Simulation summary

Compound & Space group & System & Method & Remark & Surface energy γ [J/m2] & expt. \\
\hline
N$_{5}$Ti$_{4}$Zr(001) & I4/m, #87 & 6.5 Å film & CHGNet 0.3.0 (machine-learned potential) & - & 0.80 & - \\
hcp Ru & P63/mmc & (10-10) surface, 4.7 Å film & MACE-MPA-0 (machine-learned potential) & - & 2.66 & - \\
iron diantimonide (FeSb$_{2}$) & Pnnm, #58 & (001) slab, 4.7 Å film & PET-OMAD-S (machine-learned potential) & - & 1.06 & - \\
Li2PdH4 & I4/mmm & (101) surface, 7.4 Å film & DFT-PBEsol & doubtful: it includes the strain energy of another functional's geometry & 0.28 & - \\
zirconium mononitride (ZrN) & P6$_{3}$/mmc, #194 & (10$\bar{1}$0) slab, 8.2 Å film & DFT (LDA) & - & 2.57 & - \\
CuAl3 & Pm-3m & (111) surface, 6.7 Å film & DFT-r2SCAN & - & 0.81 & - \\
L12 Ag$_{3}$Au(111) & Pm$\bar{3}$m, #221 & 9.6 Å film & PW91 & doubtful: it includes the strain energy of another functional's geometry & 0.74 & - \\
Pb4S2SeTe & C2/m & (100) surface, 7.0 Å film & PW91 & doubtful: it includes the strain energy of another functional's geometry & 0.55 & - \\
wurtzite CdSe & P63mc & (11-20) surface, 6.4 Å film & DFT-PBE & doubtful: it includes the strain energy of another functional's geometry & 0.25 & - \\
CoNiB2 & Amm2 & (010) surface, 8.8 Å film & DFT (LDA) & doubtful: it includes the strain energy of another functional's geometry & 3.33 & - \\
Cd & Fm-3m & (001) surface, 11.3 Å film & SevenNet-0 (machine-learned potential) & - & 0.38 & Cd (phase not stated): mean surface energy 0.67 J/m² (573 K) \\
Li$_{2}$Sn$_{5}$(100) & P4/mbm, #127 & 10.2 Å film & vdW-DF-cx & - & 0.69 & - \\
TiIrO4 & Cmmm & (010) surface, 6.5 Å film & SevenNet-l3i5 (machine-learned potential) & - & 0.64 & - \\
In$_{2}$Pt$_{3}$(0001) & P6$_{3}$/mmc, #194 & 6.9 Å film & DFT-r2SCAN & doubtful: it includes the strain energy of another functional's geometry & 0.99 & - \\
MgZn2-type Ni$_{3}$SiW$_{2}$(10$\bar{1}$0) & - & 4.1 Å film & SevenNet-l3i5 (machine-learned potential) & - & 3.09 & - \\
MnAs & Pnma & (001) surface, 6.0 Å film & DFT-PBEsol & - & 1.60 & - \\
AlCInO(11$\bar{2}$0) & P3m1, #156 & 3.4 Å film & DFT-PBE & doubtful: it includes the strain energy of another functional's geometry & 1.04 & - \\
As$_{2}$NiSn(11$\bar{2}$0) & R3m, #160 & 6.0 Å film & DFT-PBE & - & 0.49 & - \\
AlGaPSb(11$\bar{2}$0) & R3m, #160 & 6.2 Å film & DFT-PBE & doubtful: it includes the strain energy of another functional's geometry & 0.56 & - \\
Cu$_{3}$Pt$_{2}$(10$\bar{1}$1) & R$\bar{3}$m, #166 & 4.6 Å film & DFT-PBE & doubtful: it includes the strain energy of another functional's geometry & 2.05 & - \\
Co$_{2}$Fe$_{3}$Ni(110) & P4/mmm, #123 & 6.1 Å film & DFT-PBE & - & 2.07 & - \\
w-BN & P63mc & (10-10) surface, 4.4 Å film & revPBE & doubtful: it includes the strain energy of another functional's geometry & -0.64 & - \\
PtBi2 & P31m & (10-10) surface, 5.8 Å film & DFT-PBE & - & 0.63 & - \\
PbSeSnTe(11$\bar{2}$0) & R3m, #160 & 4.5 Å film & DFT-PBEsol & doubtful: it includes the strain energy of another functional's geometry & 0.25 & - \\